| compound | symmetry | functional | result |
|---|---|---|---|
| gallium dibromide | Pnna, No. 52 | r²SCAN+rVV10 | electron density of states mass 0.67 m_e; effective density of conduction states at 300 K 1.4e+19 per cm³; distance to the next conduction band 0.13 eV; hole mass 2.8 m_e; hole density of states mass 4.6 m_e; effective density of valence states at 300 K 2.5e+20 per cm³ |
| RbKLiI3 | C2/m, No. 12 | r²SCAN+rVV10 | mean Bader basin volume (Rb) 29.9 Å³; mean Bader basin volume (K) 23.3 Å³; mean Bader basin volume (Li) 4.8 Å³; mean Bader basin volume (I) 59.4 Å³ |
| HfZrS | C2/m, No. 12 | r²SCAN | unscreened plasma energy of free electrons 3.22 eV; least unscreened plasma energy over polarisations 2.73 eV; lowest plasmon 19.66 eV; sunlight absorbed by an opaque piece 47 %; daylight through a 10 nm film 23 %; width of hyperbolic range 0.00 eV |
| Ce2YTiN5 | Cmc21 | r²SCAN shifted to the HSE06 gap | calculated onset above band gap 0.13 eV; onset of direct absorption at 10 per μm 2.55 eV; direct absorption at 589 nm 0.00 per μm; efficiency of an ideal solar cell 0.5 μm thick by direct absorption 14.2 % |
| CsTlMo2O8 | P-3m1, No. 164 | r²SCAN shifted to the HSE06 gap | refractive index at 589 nm (across c) 1.85; refractive index at 589 nm (along c) 1.87 |
| Chevrel-phase Mo3S4 | - | r²SCAN | interband ε2 (3 eV) 12; interband ε2 (5 eV) 9.9 |
| TiFe6Al | P4/mmm, No. 123 | r²SCAN | reflectance (450 nm) 56 %; reflectance (550 nm) 56 %; reflectance (633 nm) 60 %; reflectance (650 nm) 61 % |
| CuV3(PO4)4 | Pm, No. 6 | r²SCAN+U shifted to the HSE06 gap | refractive index at 589 nm (at 8° from c) 1.78; refractive index at 589 nm (along b) 1.93; refractive index at 589 nm (nearly perpendicular to the bc plane) 2.00 |